| crystal | space group | method | result |
|---|---|---|---|
| K<sub>3</sub>Ag<sub>3</sub>ZnF<sub>8</sub> | R-3m | r2SCAN shifted to the HSE06 gap | RI at 589 nm (polarization ⊥ c) 1.54; n<sub>c</sub>(589 nm) 1.53 |
| Ca3Cu8Sn4 | P63mc | r²SCAN | shear modulus 35.7 GPa; modulus of elasticity in tension 93.2 GPa; Poisson's ratio (μ) 0.30; crystal density 6.67 g/cm^3; bulk modulus of elasticity 79.0 GPa; elastic anisotropy (universal index) 0.17 |